First-principles data

tetragonal AlMnRuTa in P4mm, no. 99 by r2SCAN meta-GGA → nearest neighbours (Ru–Al) 2.63 Å, nearest neighbours (Mn–Al) 2.64 Å, nearest neighbours (Ta–Mn) 2.67 Å
rhombohedral Al5La2Zn12 in R-3m, no. 166 by r2SCAN meta-GGA → absorption of a small sphere in water (400 to 700 nm) 8.9 μm²/μm³, absorption of a small sphere in water (700 to 1350 nm) 3.0 μm²/μm³
tetragonal AuMnZr2 in P4/mmm, no. 123 by r2SCAN meta-GGA → permittivity at 633 nm (ε1) -4.0, permittivity at 633 nm (ε2) 22
RbBe2PuF8 in R32 by r²SCAN shifted to the HSE06 gap → refractive index at 589 nm (across c) 1.42, refractive index at 589 nm (along c) 1.43
orthorhombic InPtRhZn in Pmmm, no. 47 by r2SCAN meta-GGA → field gradient Vzz (In) 4.05 ×10²¹ V/m², field gradient's asymmetry (In) 0.61, quadrupole coupling size (In) 75.6 MHz, highest NQR line (In) 12.2 MHz
Li3CmI6 in C2 by r²SCAN+rVV10 → electron density of states mass 22 m_e, effective density of conduction states at 300 K 2.6e+21 per cm³, distance to the next conduction band of its spin 0.07 eV, distance to the conduction bottom of the other spin 0.68 eV, hole mass 1.3 m_e, hole density of states mass 1.4 m_e
monoclinic Ni3Se4Sn in C2, no. 5 by r2SCAN meta-GGA → net moment 0.00 μB per atom
tetragonal AuCu2GeTe4 in I-42m, no. 121 by r²SCAN+rVV10 → elastic constant (C11) 77.0 GPa, elastic constant (C12) 55.0 GPa, elastic constant (C13) 53.3 GPa, elastic constant (C33) 76.6 GPa, elastic constant (C44) 25.5 GPa, elastic constant (C66) 28.3 GPa